Within r2SCAN, U₂Co₂Al (P4/mbm) is found to have a formation enthalpy of -0.15 eV atom⁻¹.
Ag₂CdGeTe₂S₂ (C2) was studied in r2SCAN, where its formation enthalpy equals -0.31 eV atom⁻¹.
Sc₃RhZn₂ (Cmmm) was studied in r2SCAN, where its formation enthalpy equals -0.62 eV atom⁻¹.
Hf₂Pt₃ (I4/mmm) was studied in r2SCAN, where its formation enthalpy equals -1.18 eV atom⁻¹.
Ni₃As₂ (trinickel diarsenide) (Pm) (nonmagnetic calculation) was studied in r2SCAN, where its formation enthalpy equals -0.18 eV atom⁻¹.
gamma-barium pentafluoroaluminate was studied in r2SCAN+rVV10, where its formation enthalpy equals -4.12 eV atom⁻¹.
Within r2SCAN, Y₄InN₃ (P6₃/mmc) is found to have a formation enthalpy of -1.60 eV atom⁻¹.
Within r2SCAN, Na₂HfSi₂O₇ (P1̄) is found to have a formation enthalpy of -3.03 eV atom⁻¹.
Within r2SCAN, Li2SnN2 (P-3m1) is found to have a formation enthalpy of -0.38 eV atom⁻¹.
Within r2SCAN+rVV10, 1T-chromium diselenide is found to have a formation enthalpy of -0.65 eV atom⁻¹.
Sc₇In₃ (Immm) was studied in r2SCAN+rVV10, where its formation enthalpy equals -0.43 eV atom⁻¹.
Within r2SCAN, Y₂ScTe₄ (C2/m) is found to have a formation enthalpy of -1.59 eV atom⁻¹.